DFT results

stannite copper cadmium germanium selenide in I4̄2m, #121 by DFT (PBE) (remark: doubtful: it includes the strain energy of another functional's geometry) -> E_form -0.26 eV atom⁻¹
marcasite iron ditelluride in Pnnm, #58 by SevenNet-l3i5 (machine-learned potential) -> E_form -0.22 eV atom⁻¹; vs experiment: formation enthalpy -17.3 kcal/mol (ε, 298 K)